Computed values

Q: What does r²SCAN give for one impact of a neutral 15 eV He atom on clean W(100) surface (incident along the normal, on a line that passes 0.19 Å from W 1.5 Å below the top and 0.21 Å from W 4.7 Å below the top, slab at 0 K, at the moment of the greatest force on the projectile) (remark: not checked against measurements; one trajectory, not a mean)?
A: The potential energy change ΔE_pot from the resting slab and far-off projectile is 13.96 eV.

Task: estimate the RPBE on r2SCAN geometries result for one impact of a neutral 25 eV Ar atom on chlorine-terminated silicon (100) in the 2×1 reconstruction (one Cl at each end of every dimer) (incident along the normal, aimed at a point 0.1 Å from the highest Si atom, on a line that passes 0.75 Å from Cl 1.9 Å above the top and 0.10 Å from Si at the top, slab at 0 K, at the moment of the greatest force on the projectile) (remark: not checked against measurements; one trajectory, not a mean).
Answer: potential energy change ΔE_pot from the resting slab and far-off projectile 10.84 eV

Q: What does PBEsol on r2SCAN geometries give for one impact of a neutral 14 eV Ar atom on (0001) plane of graphite (60° off-normal incidence, aimed along a line 1.38 Å from one top-layer C atom and 1.31 Å from another, substrate temperature 0 K, at the instant of maximum force on the projectile) (remark: not checked against measurements; one trajectory, not a mean)?
A: The potential energy change ΔE_pot from the resting slab and far-off projectile is 2.42 eV.

Task: estimate the RPBE on r2SCAN geometries result for one impact of a neutral 6.8 eV Xe atom on clean Pt(111) surface (45° off-normal incidence, aimed along a line 1.71 Å from one top-layer Pt atom and 0.47 Å from another, substrate temperature 0 K, at the instant of maximum force on the projectile) (remark: not checked against measurements; one trajectory, not a mean).
Answer: potential energy change ΔE_pot from the resting slab and far-off projectile 2.91 eV

Q: What does r²SCAN give for one impact of a neutral 50 eV Ar atom on bare monoclinic HfO2(-111) (incident along the normal, on a line that passes 0.80 Å from O 1.2 Å below the top and 1.59 Å from Hf 1.2 Å below the top, slab at 0 K, at the moment of the greatest force on the projectile) (remark: not checked against measurements; one trajectory, not a mean)?
A: The potential energy change ΔE_pot from the resting slab and far-off projectile is 21.40 eV.

Q: What does r²SCAN give for one impact of a neutral 25 eV H atom on rearranged form of amorphous SiO2 with F (incident along the normal, aimed at a point 0.1 Å from the highest Si atom, on a line that passes 0.89 Å from F 0.8 Å above the top and 0.10 Å from Si 0.4 Å below the top, slab at 0 K, at the moment of the greatest force on the projectile) (remark: not checked against measurements; one trajectory, not a mean; a learned potential made the glass)?
A: The potential energy change ΔE_pot from the resting slab and far-off projectile is 18.68 eV.

Q: What does PBEsol on r2SCAN geometries give for one impact of a neutral 25 eV Ar atom on single-layer MoS2 nanosheet (incident along the normal, on a line that passes 1.44 Å from S at the top and 1.89 Å from S at the top, slab at 0 K, at the moment of the greatest force on the projectile) (remark: not checked against measurements; one trajectory, not a mean)?
A: The potential energy change ΔE_pot from the resting slab and far-off projectile is 9.29 eV.

Task: estimate the RPBE on r2SCAN geometries result for one impact of a neutral 25 eV H atom on clean Ru(0001) surface (0° off normal, aimed 0.1 Å from the uppermost Ru, initial line of flight 0.10 Å from top Ru and 1.48 Å from Ru at depth 2.0 Å, T_sub = 0 K, at the time step with the largest force on the projectile) (remark: not checked against measurements; the pseudopotentials make the closest collision's repulsion too high; one trajectory, not a mean; leaves out the loss to the electrons, which may be larger).
Answer: potential energy change ΔE_pot from the resting slab and far-off projectile 25.06 eV

Q: What does r2SCAN+rVV10 on r2SCAN geometries give for one impact of a neutral 35 eV Ar atom on clean Cu(111) surface (incident along the normal, on a line that passes 0.71 Å from Cu at the top and 1.90 Å from Cu at the top, slab at 0 K, at the moment of the greatest force on the projectile) (remark: not checked against measurements; one trajectory, not a mean)?
A: The potential energy change ΔE_pot from the resting slab and far-off projectile is 18.12 eV.